Computed values

CuNb₂C MAX phase / PET-OMat-S (machine-learned potential) (remark: without LO-TO splitting) / highest zone-center phonon frequency: 634 cm-1
trigonal Al₄Cu₂Ni₃Pt (space group P3m1) / PBEsol (remark: without LO-TO splitting) / highest zone-center phonon frequency: 394 cm-1
monoclinic Ir₂Ca₃Ge₄ (space group C2/m) / SevenNet-l3i5 (machine-learned potential) (remark: without LO-TO splitting) / highest zone-center phonon frequency: 238 cm-1
tetragonal Zn₂Rh₃Mo (space group P4/mmm) / PBEsol (remark: without LO-TO splitting) / highest zone-center phonon frequency: 252 cm-1
cubic SnZnCa (space group F4̄3m) / PET-MAD-S 1.6 (machine-learned potential) (remark: without LO-TO splitting) / highest zone-center phonon frequency: 198 cm-1
Ca3Ag3As2Sb (space group P-62m) / PBEsol (remark: without LO-TO splitting) / highest zone-center phonon frequency: 232 cm-1
monoclinic CdSr₂TeO₆ (space group C2/m) / SevenNet-0+D3(BJ) (machine-learned potential) (remark: without LO-TO splitting) / highest zone-center phonon frequency: 698 cm-1
monoclinic Rh₉Sc₂La (space group C2/m) / PBEsol (remark: without LO-TO splitting) / highest zone-center phonon frequency: 310 cm-1
monoclinic Pd₃Pt₄Fe₂ (space group C2/m) / EAM (force field) (remark: without LO-TO splitting) / highest zone-center phonon frequency: 213 cm-1
monoclinic Ni₃Pt₅Co₂ (space group C2/m) / PET-OMat-S (machine-learned potential) (remark: without LO-TO splitting) / highest zone-center phonon frequency: 230 cm-1
tetragonal PtTa (space group P4/nmm) / EAM (force field) (remark: doubtful: it relaxed to a cell whose proportions differ from the given one's by over 8%; without LO-TO splitting) / highest zone-center phonon frequency: 144 cm-1
rhombohedral MgCa₄Te₅ (space group R3̄m) / PET-MAD-S 1.6 (machine-learned potential) (remark: without LO-TO splitting) / highest zone-center phonon frequency: 250 cm-1
hexagonal WPdP₂ (space group P6₃/mmc) / PET-OMat-S (machine-learned potential) (remark: without LO-TO splitting) / highest zone-center phonon frequency: 358 cm-1
Pb6S2SeTe3 (space group C2/m) / PBEsol (remark: without LO-TO splitting) / highest zone-center phonon frequency: 159 cm-1
tetragonal AlAgAu₂ (space group P4/mmm) / PBEsol (remark: without LO-TO splitting) / highest zone-center phonon frequency: 254 cm-1
rhombohedral GaY₂Te (space group R3̄m) / PET-OMAD-S (machine-learned potential) (remark: without LO-TO splitting) / highest zone-center phonon frequency: 191 cm-1
rhombohedral Sn₄MgTe₅ (space group R3̄m) / PBEsol (remark: without LO-TO splitting) / highest zone-center phonon frequency: 199 cm-1
cubic GaYb (space group Pm3̄m) / PET-OMat-S (machine-learned potential) (remark: without LO-TO splitting) / highest zone-center phonon frequency: 130 cm-1
tetragonal V₇Ge (space group I4/mmm) / PET-MAD-S 1.6 (machine-learned potential) (remark: without LO-TO splitting) / highest zone-center phonon frequency: 291 cm-1
Li2TeF6 (space group P-31m) / PBEsol (remark: without LO-TO splitting) / highest zone-center phonon frequency: 511 cm-1
tetragonal Zr₃MgN₄ (space group I4/mmm) / MACE-MPA-0 (machine-learned potential) (remark: without LO-TO splitting) / highest zone-center phonon frequency: 450 cm-1
Co3PdNi2 (space group P3m1) / EAM (force field) (remark: without LO-TO splitting) / highest zone-center phonon frequency: 306 cm-1
monoclinic PbTl₂I₄ (space group C2/m) / PBEsol (remark: without LO-TO splitting) / highest zone-center phonon frequency: 96 cm-1
hexagonal CuNiSr₂ (space group P6₃/mmc) / PBEsol (remark: without LO-TO splitting) / highest zone-center phonon frequency: 212 cm-1
rhombohedral Cd₃BeS₂Te₂ (space group R3m) / SevenNet-l3i5 (machine-learned potential) (remark: without LO-TO splitting) / highest zone-center phonon frequency: 526 cm-1
monoclinic Ga₃In₃SSe₅ (space group Cm) / SevenNet-l3i5+D3(BJ) (machine-learned potential) (remark: without LO-TO splitting) / highest zone-center phonon frequency: 287 cm-1
orthorhombic Al₂GaB₂N₅ (space group Imm2) / MACE-MPA-0 (machine-learned potential) (remark: without LO-TO splitting) / highest zone-center phonon frequency: 936 cm-1
tetragonal PtCo₃ (space group I4/mmm) / MEAM (force field) (remark: without LO-TO splitting) / highest zone-center phonon frequency: 236 cm-1
MgZnSe2 (space group Pna21) / PET-OMat-S (machine-learned potential) (remark: without LO-TO splitting) / highest zone-center phonon frequency: 286 cm-1
orthorhombic InBaP (space group Pnma) / PET-OMat-S (machine-learned potential) (remark: without LO-TO splitting) / highest zone-center phonon frequency: 272 cm-1
hexagonal GaInSc₄N₂ (space group P6̄m2) / SevenNet-l3i5 (machine-learned potential) (remark: without LO-TO splitting) / highest zone-center phonon frequency: 423 cm-1
monoclinic GaZn₈Ag₂ (space group C2/m) / PBEsol (remark: without LO-TO splitting) / highest zone-center phonon frequency: 197 cm-1